| compound | symmetry | case | functional | remark | result |
|---|---|---|---|---|---|
| an O vacancy near the interface of amorphous SiO2 on β-Ga2O3(-201) | - | 3.0 Å into the β-Ga2O3 from interface 2, at a site bonded to 4 Ga | HSE06 | one site in one model | net spin moment (charge state +1) 1 μB; shortest distance across the vacancy, Ga-Ga (charge state +1) 2.77 Å; largest Hirshfeld spin of one atom, on Ga (charge state +1) 0.24 μB |
| hexagonal Ti₂AlC | P6₃/mmc, No. 194 | Rh diffusion via vacancies, replacing aluminum, with an aluminum-site vacancy as its partner | r2SCAN | - | Bader charge of Rh (in the lowest state) -2.44 e; magnetic moment of Rh (in the lowest state) 0 μB; relaxation volume (in the lowest state) -3.7 Å³; shortest Rh-Al distance (in the lowest state) 2.54 Å; shortest Rh-Ti distance (in the lowest state) 2.72 Å |
| reaction Ni(cyclo[CCHCHCHCH])* → Ni* + cyclo[CCHCHCHCH]* on Ni-terminated δ-Ni2Si(100) (axes b < a < c) | - | - | harmonic transition-state theory on RPBE//rev-vdW-DF2 | an adsorbate's ring lies on the surface, and has nearly left its metal; the saddle has no imaginary mode on a rigid slab | log10 of the forward rate constant in s⁻¹ (200 °C) 5.5; log10 of the forward rate constant in s⁻¹ (300 °C) 6.7; log10 of the forward rate constant in s⁻¹ (400 °C) 7.6 |
| hydroxylated monoclinic HfO2(-111), with 2.3 terminal OH and 2.3 bridging OH per nm² | - | etch step HBr(g) → Br (on 1 Hf) + H (on 1 O), with the surface's H-O formed, and O-H parted (HBr splitting its H-Br bond, starting over Hf and O), 1.31 nm² cell | r²SCAN+rVV10 | not checked against measurements | adsorption energy before reaction (negative if bound) -0.62 eV; reaction energy (from the separated reactants to the product) -1.74 eV |